Calculated properties

Formula & System & Functional & Remark & Result \\
\hline
tetragonal (P42/nmc) HfO2 with Y on 12.5% of the cation sites and F on 6.25% of the anion sites & stress-free, one quasi-random Hf28Y4O60F4 cell & r²SCAN+rVV10 & not checked against measurements; the tetragonal cell is distorted, and is tetragonal only on average & mean optical permittivity 4.52 \\
HfCp2Cl2 adsorbed on bare Cu2O(111) & molecularly adsorbed at 0.81 per nm² & rev-vdW-DF2//r²SCAN+rVV10 & not checked against measurements; partly dissociated, with a bond stretched by over 18% & adsorption energy (negative if bound) -2.36 eV \\